breaking of the Ti-N bond of the N-rich Ti nitride cluster model Ti(NH₂)₃-NHTi(NH₂)₃ by HCl in water, 3 further explicit waters, etchant at 1 mol/L, its parts already together, direct path with no adduct
functional: PBE0-D3(BJ)/SMD//B3LYP-D4
remark: this method missed its lab check; includes the metal's uptake of water; the metal may hold too few waters; forms with a further bridge, which can be much lower, were left out
Gibbs energy of the reactant complex relative to the separated reactants (25 °C): -417.2 kJ/mol
Gibbs energy of the transition state relative to the separated reactants (Ti-N breaks, 25 °C): -349.6 kJ/mol
Gibbs energy of the product complex relative to the separated reactants (25 °C): -391.8 kJ/mol

Si–H oxidation in Si(SiH₃)₃–H (Si cluster model) by H₂O₂(aq), 3 further explicit waters, etchant at 1 mol/L, one-step oxidation
functional: ωB97M-V/C-PCM//B3LYP-D4
remark: this method missed its lab check
Gibbs energy of the reactant complex relative to the separated reactants (25 °C): 33.0 kJ/mol
Gibbs energy of the transition state relative to the separated reactants (Si-O forms, H-O forms, Si-H breaks and O-O breaks, 25 °C): 151.1 kJ/mol
Gibbs energy of the product complex relative to the separated reactants (25 °C): -375.3 kJ/mol

aqueous cleavage of the Si-O bond of Si(OH)3-OB(OH)3⁻ (a cluster model of borosilicate glass) by H3PO4 with H3O⁺, 3 further explicit waters, etchant at 1 mol/L, its parts already together, associative path
functional: r2SCAN-D4/SMD//B3LYP-D4
remark: this method missed its lab check
Gibbs energy of the reactant complex relative to the separated reactants (25 °C): -47.2 kJ/mol
Gibbs energy of the first transition state relative to the separated reactants (Si-O forms, 25 °C): 11.4 kJ/mol
Gibbs energy of the first intermediate relative to the separated reactants (adduct, 25 °C): 0.6 kJ/mol
Gibbs energy of the second transition state relative to the separated reactants (H transfer, 25 °C): 6.1 kJ/mol
Gibbs energy of the second intermediate relative to the separated reactants (adduct, 25 °C): 7.0 kJ/mol
Gibbs energy of the third transition state relative to the separated reactants (Si-O breaks, 25 °C): 9.6 kJ/mol

combined attack of HF and H₃O⁺ on a GeH₃-SiH₃ cluster representing SiGe with Ge–Si bond rupture in aqueous medium, 3 further explicit waters, etchant at 1 mol/L, its parts already together, direct path with no adduct
functional: r2SCAN-D4/SMD//B3LYP-D4
remark: this method missed its lab check
Gibbs energy of the reactant complex relative to the separated reactants (25 °C): 31.8 kJ/mol
Gibbs energy of the transition state relative to the separated reactants (Ge-F forms, Ge-Si breaks and 3 H transfers, 25 °C): 182.5 kJ/mol
Gibbs energy of the product complex relative to the separated reactants (25 °C): 16.5 kJ/mol

aqueous cleavage of the Ge-Si bond of Ge(OH)2-Si on an edge of a ten-atom cage cut from silicon and capped with H, as on a (100) face, with Si elsewhere (a cluster model of SiGe) by F⁻, 3 further explicit waters, etchant at 1 mol/L, associative path
functional: ωB97M-V/C-PCM//B3LYP-D4
remark: this method missed its lab check
Gibbs energy of the reactant complex relative to the separated reactants (25 °C): 17.3 kJ/mol
Gibbs energy of the first transition state relative to the separated reactants (Ge-F forms, 25 °C): 38.7 kJ/mol
Gibbs energy of the first intermediate relative to the separated reactants (adduct, 25 °C): 24.5 kJ/mol
Gibbs energy of the second intermediate relative to the separated reactants (with the bond broken and a new group on the center, 25 °C): 82.6 kJ/mol
Gibbs energy of the third transition state relative to the separated reactants (H transfer, 25 °C): 106.4 kJ/mol
Gibbs energy of the product complex relative to the separated reactants (25 °C): 41.8 kJ/mol

H₃O⁺-mediated Si–C bond hydrolysis in Si(OH)₃–CH₃ (low-k SiCOH cluster model) in aqueous solution, 4 further explicit waters, etchant at 1 mol/L, dissociative path
functional: PBE0-D3(BJ)/SMD//B3LYP-D4
remark: this method missed its lab check; probably too high, as the hydronium must stay beside the bond
Gibbs energy of the reactant complex relative to the separated reactants (25 °C): 14.5 kJ/mol
Gibbs energy of the first intermediate relative to the separated reactants (with the bond broken and nothing in its place, 25 °C): 120.6 kJ/mol
Gibbs energy of the second intermediate relative to the separated reactants (with the bond broken and nothing in its place, 25 °C): 127.2 kJ/mol
Gibbs energy of the product complex relative to the separated reactants (25 °C): -62.8 kJ/mol

the aqueous cleavage of the Ti-O bond of Ti(OSiH3)2(OH)-OSiH3 (a cluster model of a silicate of Ti) by HF2⁻, 3 further explicit waters, etchant at 1 mol/L, a path on which the metal first binds the new group
functional: r2SCAN-D4/SMD//B3LYP-D4
remark: this method missed its lab check; includes the metal's uptake of water; the metal may hold too few waters; forms with a further bridge, which can be much lower, were left out
Gibbs energy of the reactant complex relative to the separated reactants (25 °C): 2.6 kJ/mol
Gibbs energy of the first transition state relative to the separated reactants (Ti-F forms and H transfer, 25 °C): 13.2 kJ/mol
Gibbs energy of the first intermediate relative to the separated reactants (with the bond whole and a new group other than water on the metal, 25 °C): -29.9 kJ/mol
Gibbs energy of the second transition state relative to the separated reactants (Ti-F forms, 25 °C): 1.4 kJ/mol
Gibbs energy of the second intermediate relative to the separated reactants (with the bond whole and a new group other than water on the metal, 25 °C): -52.4 kJ/mol
Gibbs energy of the third transition state relative to the separated reactants (H transfer, 25 °C): -20.9 kJ/mol

Si-Si bond cleavage in Si(SiH₃)₂(OH)-SiH₃ (a cluster model of silicon) by OH⁻ in aqueous solution, 6 further explicit waters, etchant at 1 mol/L, associative path
functional: ωB97M-V/C-PCM//B3LYP-D4
remark: this method missed its lab check
Gibbs energy of the reactant complex relative to the separated reactants (25 °C): -17.3 kJ/mol
Gibbs energy of the first transition state relative to the separated reactants (Si-O forms and H transfer, 25 °C): 28.6 kJ/mol
Gibbs energy of the first intermediate relative to the separated reactants (adduct, 25 °C): 9.9 kJ/mol
Gibbs energy of the second transition state relative to the separated reactants (Si-Si breaks, 25 °C): 25.5 kJ/mol
Gibbs energy of the second intermediate relative to the separated reactants (with the bond broken and a new group on the center, 25 °C): -0.8 kJ/mol
Gibbs energy of the third transition state relative to the separated reactants (H transfer, 25 °C): 2.5 kJ/mol